With vdW-DF-C09, we obtain for a (110) surface slab of La-Pd-Zn compound La3PdZn (ca. 10 Å thick, in the ordered crystal's own setting) a work function of 2.24 eV.

With DFT-r2SCAN, we obtain for a (100) slab of rhodium platinum germanide (RhPtGe2) in Pmn21, No. 31 (9.1 Å slab) a work function of 4.76 eV.

Calculations on a (100) slab of Sr-La-Sn compound SrLa2Sn2 in P4/mbm, No. 127 (9.0 Å slab) with DFT-r2SCAN yield a work function of 2.63 eV.

With DFT-PBEsol, we obtain for the (0001) surface of PuCl3 in P63/m (4.2 Å film) (remark: doubtful) a work function of 5.39 eV.

With v2-sregTM, we obtain for a (100) surface slab of La-Pd-Sn compound La2Pd2Sn (thickness t ≈ 12 Å (ordered-cell indices), Lu substitution at the outermost La sites) a work function of 3.48 eV.

Calculations on an ordered In0.5Al0.5P0.5Sb0.5(001) slab in P21/m, No. 11 (9.7 Å slab) with DFT-HSE06 yield a work function of 4.38 eV.

Calculations on the (110) surface of IrPtSi in F-43m (9.9 Å film) with DFT-PBEsol yield a work function of 5.15 eV.

With DFT-HSE06, we obtain for a (100) slab of Ca-Ir-In compound CaIr2In7 in I4/mmm, No. 139 (6.8 Å slab) a work function of 4.04 eV.

Calculations on a (10-10) film of AuBi (about 12 Å thick, with Pb for the outermost Bi) with HISS yield a work function of 3.96 eV.

Calculations on the (010) surface of Rh5Sn in Cmmm (5.8 Å film) with DFT-PBEsol yield a work function of 5.06 eV.

With DFT-PBEsol, we obtain for a (100) slab of barium niobium rhodium arsenide (BaNbRhAs2) in I-4m2, No. 119 (10.2 Å slab) a work function of 3.85 eV.

With DFT-HSE06, we obtain for a (001) slab of Ag-Al compound Ag2Al in C2/c, No. 15 (11.5 Å slab) a work function of 4.63 eV.

With SCAN+rVV10, we obtain for a sheet of Zr4TaS10 in C2/m (2 layers) a work function of 5.41 eV.

With optPBE-vdW, we obtain for a (10-10) slab of Ti-Ta-Zn compound Ti2TaZn6 in P6/mmm, No. 191 (12.6 Å slab) a work function of 4.80 eV.

Calculations on the (010) surface of LaPdCuSn2 in P21/m (6.7 Å film) with AM05 yield a work function of 3.61 eV.

Calculations on a CsCl-type CaPd(110) slab (9.8 Å slab) with DFT-PBEsol yield a work function of 3.08 eV.

With HISS, we obtain for an ordered Ta0.1Nb0.9(101) slab in P4/mmm, No. 123 (6.4 Å slab) a work function of 3.53 eV.

With HISS, we obtain for a (110) slab of Zr-Zn-In compound Zr3ZnIn2 in P4/mmm, No. 123 (6.5 Å slab) a work function of 3.84 eV.

With DFT-r2SCAN, we obtain for the (110) surface of Hf3MnIr2 in P4/mmm (4.6 Å film) a work function of 4.10 eV.

Calculations on a B2 AgCd(110) slab (14.1 Å slab) with DFT-r2SCAN (remark: doubtful: the cells may differ in a second way, such as a distortion that only some of them made, so their differences needn't come from the stated change) yield a work function of 4.33 eV.

Calculations on a (110) surface slab of indium telluride (In2Te) (with a thickness of about 12 Å) with DFT (LDA) yield a work function of 4.44 eV.

Calculations on the (110) surface of VMo in P4/nmm (10.8 Å film) with DFT-HSE06 yield a work function of 4.74 eV.

With r²SCAN+rVV10, we obtain for a (110) slab of Mo-Cu compound MoCu in P4/mmm, No. 123 (3.6 Å slab) a work function of 4.39 eV.

With DFT-r2SCAN, we obtain for a (100) slab of La-Rh-Ag-Ga compound LaRhAgGa2 in P4/nmm, No. 129 (6.5 Å slab) a work function of 3.67 eV.

Calculations on a 2D sheet of zirconium tantalum selenide (Zr3TaSe8) in C2/m, No. 12 (thickness 1 layer) with optB88-vdW yield a work function of 5.29 eV.

With DFT-HSE06, we obtain for the (10-10) surface of Hf2Mn3Ga in P63/mmc (8.5 Å film) a work function of 4.08 eV.

With rev-vdW-DF2, we obtain for a (0001) surface slab of Sc-Co-Au compound Sc4Co2Au (ca. 14 Å thick, in the ordered crystal's own setting) a work function of 2.79 eV.

With DFT-PBEsol, we obtain for a (100) surface slab of Ti-Pt-Ni compound Ti2PtNi2 (thickness t ≈ 10 Å (ordered-cell indices), Fe substitution at the outermost Ni sites) a work function of 4.02 eV.

With DFT-HSE06, we obtain for a (101) slab of hafnium tin antimonide (Hf5SnSb2) in I4/mcm, No. 140 (7.5 Å slab) a work function of 3.87 eV.

With DFT-PBEsol, we obtain for a (11-20) slab of Y-Rh-Zn compound Y2RhZn6 in P-3m1, No. 164 (8.4 Å slab) a work function of 4.17 eV.

Calculations on a (110) slab of Pd-Ni-Zn compound PdNi2Zn3 in P4/mmm, No. 123 (7.8 Å slab) with rev-vdW-DF2 yield a work function of 4.76 eV.

Calculations on a (110) slab of Pd-Ni-Cu compound Pd3NiCu2 in P4/mmm, No. 123 (6.2 Å slab) with HISS (remark: doubtful) yield a work function of 4.78 eV.